Calculated properties

r2SCAN gives a Zn atom (bonded to 4 O at 1.93 to 2.09 Å) in amorphous Ga-Zn oxide (Ga:Zn = 1:1) (defect-free, quenched sample 7) (remark: such values missed their lab check; a learned potential made the glass) a quadrupole coupling C_Q of ⁶⁷Zn of -15.2 MHz and a field-gradient asymmetry η of 0.74.

r2SCAN predicts that a Zn atom (bonded to 5 O; to 4 O without the defect; 3.31 Å from the defect) at an O vacancy with one H 3.2 Å away (charge -1; as H on metal; the missing O was bonded to 1 In, 1 Ga and 2 Zn; the metals nearest to the vacant site are Ga at 1.5 Å, In at 1.9 Å, Zn at 2.2 Å, In at 3.0 Å and In at 3.6 Å) in a-In–Ga–Zn–O with cation ratio In:Ga:Zn = 2:1:2 (remark: such values missed their lab check; a learned potential made the glass; metals trap two of the electrons, and in HSE06 such forms are almost never as stable as charge +1; the sign means little, as η is near 1) has a quadrupole coupling C_Q of ⁶⁷Zn of -5.8 MHz and a field-gradient asymmetry η of 0.96.

LAK on r²SCAN geometries predicts that a Zn atom (neighbours O at 1.86, 2.00, 2.09 and 2.29 Å; nearest metal Ga at 2.85 Å; 3.85 Å from the defect) at an O vacancy (charge +2; the missing O was bonded to 2 Ga and 2 Zn; nearest metals Ga at 2.1 Å, Ga at 2.3 Å, Zn at 2.4 Å, Zn at 2.7 Å and Ga at 3.6 Å) in a-Ga-Zn-O (cation ratio Ga:Zn = 2:1) (remark: such values missed their lab check; a learned potential made the glass; the sign means little, as η is near 1) has a quadrupole coupling C_Q of ⁶⁷Zn of -35.1 MHz and a field-gradient asymmetry η of 0.91.

HSE06 on r²SCAN geometries gives a Zn atom (bonded to 4 O; 2.81 Å from the defect) at an O vacancy holding two H (charge +2; as one H on metal and a hydroxyl; the missing O was bonded to 2 In and 1 Zn; nearest metals Zn at 1.9 Å, In at 2.0 Å, In at 2.0 Å, In at 3.2 Å and Zn at 3.9 Å) in a-In-Zn-O (cation ratio In:Zn = 1:2) (remark: such values missed their lab check; a learned potential made the glass) a quadrupole coupling C_Q of ⁶⁷Zn of 24.7 MHz.

HSE06 on r²SCAN geometries gives a Zn atom (bonded to 4 O; 3.21 Å from the defect) at an O vacancy holding one H (charge -1; as H on metal; the missing O was bonded to 4 Zn; nearest metals Zn at 1.7 Å, Zn at 1.8 Å, Zn at 1.9 Å, Zn at 2.1 Å and Zn at 3.2 Å) in a-In-Zn-O (cation ratio In:Zn = 1:5) (remark: such values missed their lab check; a learned potential made the glass; it may ionize in a larger cell; metals trap two of the electrons, and in HSE06 such forms are almost never as stable as charge +1) a quadrupole coupling C_Q of ⁶⁷Zn of 30.4 MHz.

HSE06 on r²SCAN geometries predicts that a Zn atom (bonded to 4 O; 2.44 Å from the defect) at interstitial H (charge -1; as a hydroxyl; nearest metals Zn at 2.4 Å, Zn at 2.4 Å, Ga at 2.5 Å, Zn at 2.9 Å and Zn at 3.1 Å) in a-Ga-Zn-O (cation ratio Ga:Zn = 1:2) (remark: such values missed their lab check; a learned potential made the glass; metals trap two of the electrons, and in HSE06 such forms are almost never as stable as charge +1; includes a lasting rearrangement of the glass) has a quadrupole coupling C_Q of ⁶⁷Zn of 38.3 MHz.

r2SCAN predicts that a Zn atom (bonded to 4 O; 2.94 Å from the defect) at interstitial H (charge -1; as a hydroxyl; nearest metals Zn at 2.4 Å, Ga at 2.4 Å, Zn at 2.5 Å, Zn at 2.7 Å and Zn at 2.7 Å) in a-Ga-Zn-O (cation ratio Ga:Zn = 1:5) (remark: such values missed their lab check; a learned potential made the glass; metals trap two of the electrons, and in HSE06 such forms are almost never as stable as charge +1; includes a lasting rearrangement of the glass) has a quadrupole coupling C_Q of ⁶⁷Zn of 31.8 MHz and a field-gradient asymmetry η of 0.31.

r2SCAN gives a Zn atom (bonded to 4 O; to 5 O without the defect; 2.41 Å from the defect) at an O vacancy holding two H (charge +2; as one H on metal and a hydroxyl; the missing O was bonded to 3 In and 1 Zn; nearest metals In at 2.1 Å, In at 2.1 Å, In at 2.6 Å, Zn at 2.9 Å and In at 3.2 Å) in amorphous In-Zn oxide (In:Zn = 2:1) (remark: such values missed their lab check; a learned potential made the glass) a quadrupole coupling C_Q of ⁶⁷Zn of 30.6 MHz and a field-gradient asymmetry η of 0.55.